Calculated properties

1. intermetallic SmZn2Al2 (#139): PBEsol (remark: not the ground state) a 4.148 Å, c-axis length 10.93 Å
2. CaH2PbO2Br2(010) surface (#8), d_slab = 5.8 Å: LDA (remark: doubtful: it includes the strain energy of another functional's geometry) surface energy per unit area 0.58 J m⁻²
3. LiLuSTe (P3m1), (11-20) surface, 8.2 Å film: AM05 electron affinity 2.78 eV
4. intermetallic WAl5 (#182), Mo_{W} defect, 1 out of 6: HSE06 ΔE_sub -0.54 eV
5. intermetallic Cs2NiBi2 (#63): HSE06 computed VBM–CBM gap 0.95 eV
6. intermetallic Sr3AgIn, (001)-cut slab, approximately 11 Å in thickness, {110}-oriented in the parent tetragonal frame, thallium in place of the outermost indium: MVS E_vac − E_F 2.94 eV
7. CaSn4Se6 (Cmm2): MS-PBEl (remark: doubtful: it includes the strain energy of another functional's geometry) enthalpy of formation -0.56 eV/atom
8. TiMo3 (Cmmm): PET-OMAD-S (machine-learned potential) enthalpy of formation -0.06 eV/atom
9. intermetallic TiTaMoAl(110) surface (#99), d_slab = 6.9 Å: HSE06 computed VBM–CBM gap 0.00 eV
10. MnFe2Ni2 (R-3m), Ru substituting for Fe, 1 in 14: r²SCAN+rVV10 electronic DOS in a window of about ±0.4 eV centered on the Fermi energy 0.743 states/eV per atom, spin polarization near the Fermi level -55.61 %, maximum local spin moment 3.691 μB
11. AlIn2PSb2 (#156), In_{Al} (q = 0) defect (next to 4 Sb), 48-site supercell, all Δμ = 0 relative to the elemental phases: r2SCAN ΔE_f 0.15 eV
12. Pt4NiAu (P4/mmm), (101) surface, 10.7 Å film: PET-OMat-S (machine-learned potential) surface energy per unit area 1.73 J m⁻²
13. Sr2Sb2Te, (101)-cut slab, film thickness ~12 Å, plane indexed on the ordered lattice: LDA (remark: doubtful) E_vac − E_F 2.84 eV
14. V2Ag2MgBaO8 (#147), Zr_{V} defect, doped with 16.7% zirconium: SOGGA total magnetic moment per cell 1 μB, maximum local spin moment 0.192 μB
15. Cd3Mg2Se3Te2(11-20) surface (#160), d_slab = 8.8 Å: HSE06 computed direct band gap 2.431 eV
16. Ga3SeS2 (#8), ultrathin sheet, 2 layers thick: HSE06+D3(BJ) (remark: doubtful) ionization potential 6.07 eV
17. tungsten arsenide WAs (#109): r²SCAN+rVV10 computed VBM–CBM gap 0.00 eV
18. barium palladium germanide BaPdGe2 (#166), (11-20) surface plane, d_slab = 6.4 Å: HSE06 E_vac − E_F 3.30 eV
19. rubidium osmium oxide Rb2OsO4 (#121), (101) surface plane, d_slab = 10.2 Å: r2SCAN ionization potential 4.57 eV
20. intermetallic CaCu2Zn2 (#139): vdW-DF-cx electronic DOS in a window of about ±0.4 eV centered on the Fermi energy 0.458 states/eV per atom
21. potassium gold selenide K3AuSe2 (#167), Se_{Au} (q = 0) defect, periodic cell with 24 atoms: r²SCAN0 total magnetic moment per cell 1 μB
22. intermetallic FeCo3Ni3(0001) surface (#176), d_slab = 10.0 Å: HSE06 maximum local spin moment 3.313 μB
23. akimotoite (magnesium metasilicate), Hf_{Mg} defect, 1 out of 14: AM05 (remark: doubtful: differences from other cells or methods may come from unequal k-meshes, smearings or other settings) maximum local spin moment 1.252 μB
24. Y6FeIn2 (P-62m), neutral In-on-Y antisite (14-fold site), 27-atom cell, from the pure elements: PBEsol ΔE_f -0.56 eV
25. iridium germanide IrGe2 (#225), V_{Ge} (q = 0) defect, Ge-rich case, periodic cell with 24 atoms: mBEEF (remark: doubtful: it includes the strain energy of another functional's geometry) ΔE_f 1.96 eV
26. TaRb2SBr5 (#107): r2SCAN average volume per atom 32.7 A^3/atom
27. barium nickel germanide BaNi3Ge2 (#194), In_{Ge} defect, 1 out of 12: PBEsol ΔE_sub 1.01 eV
28. intermetallic Ta5Mn4Rh (#123): PBEsol elastic constant C33 363.6 GPa, elastic constant C44 81.25 GPa, ν_H 0.340, polycrystalline longitudinal elastic wave velocity v_l 5.147 km/s, transverse acoustic velocity v_T in polycrystalline form 2.537 km/s, Debye characteristic temperature from elastic data 350.1 K
29. PdAg4Sn (C2/m), (010) surface, 6.4 Å film: optB88-vdW (remark: doubtful: it includes the strain energy of another functional's geometry) surface energy per unit area 0.90 J m⁻²
30. CsCdCl2Br (P4/mmm), neutral Br vacancy, 40-atom cell: HSE06 computed HOMO-LUMO energy gap ΔE_HL 0.000 eV
31. Tm (thulium), (001)-cut slab, approx. thickness 8 Å, Zr instead of the outermost Tm: r2SCAN (remark: doubtful) E_vac − E_F 3.55 eV
32. MgZr2Mo (P4/mmm), (110) surface, 4.8 Å film: HSE12s electronic DOS in a window of about ±0.2 eV centered on the Fermi energy 0.844 states/eV per atom